{"formula": "bixbyite In2O3", "sg": "Ia-3", "case": "interstitial F next to interstitial H, charge +1, spin 1/2, about C1 symmetry, nucleus: In with 6 O at 2.10 to 2.22 Å, 2.22 Å from the atom with the most spin", "xc": "hybrid DFT (HSE06)", "remark": "the defect's images may have set the spin's place; the isotropic part lacks core polarization", "principal ¹¹⁵In hyperfine value (smallest in size) [MHz]": -216, "principal ¹¹⁵In hyperfine value (middle in size) [MHz]": -233, "principal ¹¹⁵In hyperfine value (largest in size) [MHz]": -235}
{"formula": "InGaZnO4", "sg": "No. 10", "case": "interstitial O, Ga and Zn ordered in rows, charge +1, spin 1/2, about Cs symmetry, nucleus: In with 6 O at 2.09 to 2.27 Å, 2.99 Å from the atom with the most spin, mean of 2 alike", "xc": "hybrid DFT (HSE06)", "remark": "the state is in doubt; the isotropic part lacks core polarization", "principal ¹¹⁵In hyperfine value (smallest in size) [MHz]": -52.0, "principal ¹¹⁵In hyperfine value (middle in size) [MHz]": -69.9, "principal ¹¹⁵In hyperfine value (largest in size) [MHz]": -72.1}